Computed values

DFT-r2SCAN predicts that Rh on Si's site in 4H-SiC (space group P63mc) (4H polytype, charge +1, on the Si site with 4 C at 1.89 to 1.90 Å) has a Bader charge of C (mean over 4 atoms 2.0 Å from the defect's centre) of -2.08 e, a Bader charge of Si (mean over 11 atoms 3.1 Å from the defect's centre) of 2.73 e, a Bader charge of C (one atom 3.6 Å from the defect's centre) of -2.73 e and a Bader charge of C (mean over 2 atoms 4.7 Å from the defect's centre) of -2.71 e.
r2SCAN on r2SCAN+rVV10 geometries gives a C atom (bonded to O and 2 C; one of 2 alike) of intact adsorbed acetylacetone (enol) on hydroxylated m-HfO2(-111) surface with terminal OH, bridging OH and H2O coverages of 2.3, 2.3 and 2.3 nm⁻² (surface coverage 0.76 nm⁻²) (remark: at best metastable, as a reacted form is lower) a Bader charge of C (ground state) of 0.79 e and a range of the initial-state C 1s shifts over the like atoms (highest less lowest) of 0.09 eV.
r2SCAN on r2SCAN+rVV10 geometries gives a C atom (bonded to N and 3 C; one of 2 alike) of intact adsorbed SiH2(NHtBu)2 on uncovered (111) face of copper (surface coverage 0.67 nm⁻²) (remark: a charge-transfer final state, so the main line may lie higher) a Bader charge of C (with the core hole, counting its charge) of -0.68 e and an adsorbate's gain of Bader electrons with the core hole (which overstates the charge transfer) of 0.45.
r2SCAN on r2SCAN+rVV10 geometries predicts that a C atom (in C5H5; bonded to H and 2 C, and to Si of the surface) of the adsorbed product of the step Si-H* + CoCp2 → Si-C5H5* + CoH(C5H5) on Si(100)-(2×1):H with H–Si–Si–H dimers (surface coverage 0.85 nm⁻²) (remark: the product may have lower forms) has a Bader charge of C (ground state) of -0.68 e, a Bader charge of C (with the core hole, counting its charge) of -1.43 e and an adsorbate's gain of Bader electrons with the core hole (which overstates the charge transfer) of 0.29.
r2SCAN on r2SCAN+rVV10 geometries predicts that a C atom (in C4H8O; bonded to 3 H and C) of reacted butanal (turned into C5H11O (with CH3 from the slab, on Si)) on amorphous SiO2 bearing 2.1 trimethylsiloxy (OSiMe3) groups and 2.1 OH per nm² (surface coverage 0.69 nm⁻²) (remark: one small patch, and a learned potential made the glass; the surface is metastable, as it has a lower form; other products may be lower) has a Bader charge of C (ground state) of 0.00 e, a Bader charge of C (with the core hole, counting its charge) of -1.11 e and an adsorbate's gain of Bader electrons with the core hole (which overstates the charge transfer) of 0.10.
r2SCAN on r2SCAN+rVV10 geometries gives a C atom (in CHO2; bonded to H and 2 O) of reacted HCOOH (split into CHO2 (on Y) and H (on O)) on OH-terminated bixbyite Y2O3(111) with a bridging OH density of 3.1 nm⁻² (surface coverage 0.52 nm⁻²) (remark: other products may be lower; less sure, as electrons probably drifted into a level that the hole pulls down) a Bader charge of C (with the core hole, counting its charge) of 0.46 e and an adsorbate's gain of Bader electrons with the core hole (which overstates the charge transfer) of 0.40.
r2SCAN on r2SCAN+rVV10 geometries gives a C atom (in a molecule with no bond to the surface; bonded to 2 H and 2 C; one of 2 alike) of intact adsorbed Ru(EtCp)2 on NH2/NH-terminated β-Si3N4(0001) with 6.0 NH2 nm⁻² and 6.0 NH nm⁻² (surface coverage 0.67 nm⁻²) a Bader charge of C (ground state) of 0.11 e, a Bader charge of C (with the core hole, counting its charge) of -1.06 e, an adsorbate's gain of Bader electrons with the core hole (which overstates the charge transfer) of 0.06 and a range of the initial-state C 1s shifts over the like atoms (highest less lowest) of 0.09 eV.
r2SCAN on r2SCAN+rVV10 geometries predicts that a C atom (in C4H10AlO; bonded to H, O and 2 C) of the adsorbed product of the step AlMe2(OiPr) → AlMe(OiPr)* + Me* on bare TiN (100) substrate (surface coverage 0.86 nm⁻²) (remark: the program warned about the relaxation's electronic state; the product may have lower forms; the hole is probably overscreened in this small cell) has a Bader charge of C (with the core hole, counting its charge) of -0.55 e and an adsorbate's gain of Bader electrons with the core hole (which overstates the charge transfer) of 0.49.
r2SCAN on r2SCAN+rVV10 geometries predicts that a C atom (bonded to 3 H and C; one of 4 alike) of intact adsorbed Zr(NEtMe)4 on clean NiSi(010) (Pnma setting, b the shortest axis) (surface coverage 0.44 nm⁻²) (remark: the thin slab distorts; the surface is metastable, as it has a lower form; partly dissociated, with a bond stretched by over 18%) has a Bader charge of C (ground state) of -0.02 e, a Bader charge of C (with the core hole, counting its charge) of -1.15 e, an adsorbate's gain of Bader electrons with the core hole (which overstates the charge transfer) of 0.39 and a range of the initial-state C 1s shifts over the like atoms (highest less lowest) of 0.23 eV.
r2SCAN on r2SCAN+rVV10 geometries predicts that a C atom (bonded to 2 O and C) of intact adsorbed acetic acid on fluorinated anatase TiO2 (101), terminal F density 5.2 nm⁻², bridging F density 5.2 nm⁻² (surface coverage 0.86 nm⁻²) has a Bader charge of C (ground state) of 1.57 e.
r2SCAN on r2SCAN+rVV10 geometries gives a C atom (in CO; bonded to O, and to 4 W of the surface) of the adsorbed product of the step CCTBA → CO* + C11H10Co2O5* (CCTBA dissociates at its Co-C bond) on bare W(110) (coverage 0.88 per nm²) (remark: the product may have lower forms) a Bader charge of C (ground state) of 0.07 e, a Bader charge of C (with the core hole, counting its charge) of -0.54 e and an adsorbate's gain of Bader electrons with the core hole (which overstates the charge transfer) of 1.09.
r2SCAN on r2SCAN+rVV10 geometries gives a C atom (bonded to 3 H and N; C-N 1.45 Å) of intact adsorbed Zr(NEtMe)4 on OH-terminated m-ZrO2(-111) (4.5 bridging OH nm⁻²) (surface coverage 0.75 nm⁻²) (remark: a bond of the surface opens) a Bader charge of C (ground state) of 0.39 e, a Bader charge of C (with the core hole, counting its charge) of -0.75 e and an adsorbate's gain of Bader electrons with the core hole (which overstates the charge transfer) of 0.17.
r2SCAN on r2SCAN+rVV10 geometries gives a C atom (bonded to O and Mo; one of 5 alike) of intact adsorbed Mo(CO)6 on bare β-Ga2O3(010) (coverage 0.73 per nm²) (remark: the surface is metastable, as it has a lower form) a Bader charge of C (ground state) of 0.92 e and a range of the initial-state C 1s shifts over the like atoms (highest less lowest) of 0.67 eV.
r2SCAN on r2SCAN+rVV10 geometries predicts that a C atom (in C2H6N; bonded to 3 H and N; one of 2 alike) of reacted Sn(NMe2)4 (split into C6H18N3Sn (on Ge) and C2H6N (on Ge)) on clean Ge(100)-p(2×2) with buckled dimers (surface coverage 0.78 nm⁻²) (remark: other products may be lower) has a Bader charge of C (ground state) of 0.29 e, a Bader charge of C (with the core hole, counting its charge) of -0.77 e, an adsorbate's gain of Bader electrons with the core hole (which overstates the charge transfer) of 0.22 and a range of the initial-state C 1s shifts over the like atoms (highest less lowest) of 0.22 eV.
r2SCAN on r2SCAN+rVV10 geometries gives a C atom (bonded to 3 H and C) of intact adsorbed EtSH on bare non-crystalline Al2O3 (surface coverage 0.90 nm⁻²) (remark: one small patch, and a learned potential made the glass; at best metastable, as a reacted form is lower) a Bader charge of C (ground state) of 0.00 e, a Bader charge of C (with the core hole, counting its charge) of -1.14 e and an adsorbate's gain of Bader electrons with the core hole (which overstates the charge transfer) of 0.08.
r2SCAN on r2SCAN+rVV10 geometries predicts that a C atom (in C2H7OSn; bonded to 3 H and Sn; one of 2 alike) of the adsorbed product of the step O-SnMe3* + H2O → O-SnMe2(OH)* + CH4 (earlier: SnMe4 binds at O-H and loses Me as CH4) on amorphous InGaZnO4 surface at a coverage of 6.9 OH per nm² (surface coverage 0.86 nm⁻²) (remark: one small patch, and a learned potential made the glass; the surface is metastable, as it has a lower form; the product may have lower forms) has a Bader charge of C (ground state) of -0.47 e, a Bader charge of C (with the core hole, counting its charge) of -1.23 e and an adsorbate's gain of Bader electrons with the core hole (which overstates the charge transfer) of 0.14.
r2SCAN on r2SCAN+rVV10 geometries gives a C atom (bonded to H, 2 C and Co; one of 4 alike) of intact adsorbed CoCp2 on bare cubic TaN(100), distorted (coverage 0.65 per nm²) (remark: the thin slab distorts; the surface is metastable, as it has a lower form; partly dissociated, with a bond stretched by over 18%) a Bader charge of C (ground state) of -0.14 e, a Bader charge of C (with the core hole, counting its charge) of -1.23 e, an adsorbate's gain of Bader electrons with the core hole (which overstates the charge transfer) of 0.76 and a range of the initial-state C 1s shifts over the like atoms (highest less lowest) of 0.30 eV.
r2SCAN on r2SCAN+rVV10 geometries predicts that a C atom (bonded to O and Cr, and to 3 Mo of the surface; one of 3 alike) of intact adsorbed Cr(CO)6 on uncovered (110) face of molybdenum (surface coverage 0.89 nm⁻²) has a Bader charge of C (ground state) of -0.17 e, a Bader charge of C (with the core hole, counting its charge) of -0.71 e, an adsorbate's gain of Bader electrons with the core hole (which overstates the charge transfer) of 1.06 and a range of the initial-state C 1s shifts over the like atoms (highest less lowest) of 0.10 eV.
r2SCAN on r2SCAN+rVV10 geometries gives a C atom (in C2H3O2; bonded to 2 O and C, and to C of the surface) of reacted acetic acid (split into C2H3O2 (on C) and H (on C)) on bare diamond(100), with symmetric dimers (2×1) (coverage 0.99 per nm²) (remark: other products may be lower) a Bader charge of C (ground state) of 0.86 e, a Bader charge of C (with the core hole, counting its charge) of -0.13 e and an adsorbate's gain of Bader electrons with the core hole (which overstates the charge transfer) of 0.71.
r2SCAN on r2SCAN+rVV10 geometries gives a C atom (bonded to H and C, and to 3 Ru of the surface) of intact adsorbed dicobalt hexacarbonyl tert-butylacetylene on uncovered (0001) face of ruthenium (surface coverage 0.63 nm⁻²) (remark: partly dissociated, with a bond stretched by over 18%) a Bader charge of C (ground state) of -0.43 e, a Bader charge of C (with the core hole, counting its charge) of -1.10 e and an adsorbate's gain of Bader electrons with the core hole (which overstates the charge transfer) of 1.06.
r2SCAN on r2SCAN+rVV10 geometries gives a C atom (bonded to 3 H and C) of intact adsorbed (1,5-cyclooctadiene)(ethylcyclopentadienyl)iridium on uncovered (111) face of iridium (surface coverage 0.63 nm⁻²) (remark: partly dissociated, with a bond stretched by over 18%; a charge-transfer final state, so the main line may lie higher) a Bader charge of C (with the core hole, counting its charge) of -1.09 e and an adsorbate's gain of Bader electrons with the core hole (which overstates the charge transfer) of 0.59.
r2SCAN on r2SCAN+rVV10 geometries gives a C atom (bonded to 3 H and C) of intact adsorbed EtSH on uncovered (111) face of platinum (surface coverage 0.94 nm⁻²) a Bader charge of C (ground state) of 0.01 e, a Bader charge of C (with the core hole, counting its charge) of -1.10 e and an adsorbate's gain of Bader electrons with the core hole (which overstates the charge transfer) of 0.39.
r2SCAN on r2SCAN+rVV10 geometries predicts that a C atom (in C8H25HfN4; bonded to 3 H and N; C-N 1.44 Å; one of 6 alike) of reacted Hf(NMe2)4 (turned into C8H25HfN4 (with H from the slab, on O)) on Si0.5Ge0.5(100) with all dimers as OH–Si–Ge–H, alternating in orientation along the row (surface coverage 0.82 nm⁻²) (remark: one random arrangement of the alloy; other products may be lower) has a Bader charge of C (ground state) of 0.47 e, a Bader charge of C (with the core hole, counting its charge) of -0.74 e, an adsorbate's gain of Bader electrons with the core hole (which overstates the charge transfer) of 0.11 and a range of the initial-state C 1s shifts over the like atoms (highest less lowest) of 0.21 eV.
r2SCAN on r2SCAN+rVV10 geometries predicts that a C atom (in C14H17Ru; bonded to 3 C and Ru; one of 2 alike) of reacted Ru(EtCp)2 (split into C14H17Ru (on Ta) and H (on Ta)) on uncovered (110) face of tantalum (surface coverage 0.81 nm⁻²) (remark: other products may be lower) has a Bader charge of C (ground state) of -0.06 e, a Bader charge of C (with the core hole, counting its charge) of -1.19 e, an adsorbate's gain of Bader electrons with the core hole (which overstates the charge transfer) of 0.75 and a range of the initial-state C 1s shifts over the like atoms (highest less lowest) of 0.16 eV.
DFT-r2SCAN gives C migration by the interstitial mechanism in VSi2 (space group P6222) (at the highest saddle for diffusion within the (001) plane, C next to 2 Si and 2 V) a Bader charge of C of -2.04 e and a Bader volume of C of 11.2 Å³.
DFT-r2SCAN predicts that interstitial C in RuO2 (space group P42/mnm) (another low site, C next to 3 O, host Ru displaced off the lattice sites, 1.12 Å from the nearest ideal Ru site) (remark: run without spin, though r2SCAN would give the crystal moments) has a Bader charge of C of 2.30 e and a Bader volume of C of 2.8 Å³.
r2SCAN on r2SCAN+rVV10 geometries gives a C atom (in CH3Al; bonded to 3 H and Al) of the adsorbed product of the step AlMe2* → AlMe* + Me* (earlier: AlMe3 monomer dissociates at its bond to Me) on bare wurtzite ZnO(10-10) (coverage 0.75 per nm²) (remark: the product may have lower forms) a Bader charge of C (ground state) of -0.69 e, a Bader charge of C (with the core hole, counting its charge) of -1.34 e and an adsorbate's gain of Bader electrons with the core hole (which overstates the charge transfer) of 0.17.